Crystal  Symmetry  Functional  Remark  Result
Rb3Cd2Cl7  I4/mmm  PBEsol  without LO-TO splitting  highest phonon wavenumber at q = 0 (without LO–TO splitting) 244 cm⁻¹
rhombohedral Zr2AgAl3  R-3m, #166  PET-OMat-S (machine-learned potential)  -  volume per atom 18.0 Å³ per atom
orthorhombic Ge2Sn  Imm2, #44  PET-OMAD-S (machine-learned potential)  -  volume per atom 26.5 Å³ per atom
Rb3CuI2  Immm  PBEsol  doubtful  electron band mass 0.70 m_0